DFT results

Mg4Pt2In5 in P2/m by r²SCAN => platinum 5d density of states at the Fermi energy per eV per platinum atom 0.20, indium 5s density of states at the Fermi energy per eV per indium atom 0.081, indium 5p density of states at the Fermi energy per eV per indium atom 0.42
AgAu2 in Cmcm by r²SCAN => silver 4d density of states at the Fermi energy per eV per silver atom 0.044, gold 5d density of states at the Fermi energy per eV per gold atom 0.074
AgIrTe4 in P2/m by r2SCAN+rVV10 => silver 4d density of states at the Fermi energy per eV per silver atom 0.11, iridium 5d density of states at the Fermi energy per eV per iridium atom 0.20, tellurium 5s density of states at the Fermi energy per eV per tellurium atom 0.011, tellurium 5p density of states at the Fermi energy per eV per tellurium atom 0.30
Ca5Zn4In in P4/mmm by r²SCAN => calcium 3d density of states at the Fermi energy per eV per calcium atom 0.56, zinc 3d density of states at the Fermi energy per eV per zinc atom 0.005, indium 5s density of states at the Fermi energy per eV per indium atom 0.047, indium 5p density of states at the Fermi energy per eV per indium atom 0.55